First-principles data

amorphous Ga2O3, reaction Ga-O + H2O → Ga-OH + H-O of one molecule with one Ga-O bond, at one 1.79 Å bond picked for a low product, with the attacked Ga bonded to 4 O, and the leaving O to 2 Ga at an angle of 103° to the bond, before the molecule comes | r2SCAN+rVV10 (remark: a learned potential made the glass) | net atomic charge on the attacked Ga (Bader) 1.90 e | Bader effective charge of the departing O atom -1.23 e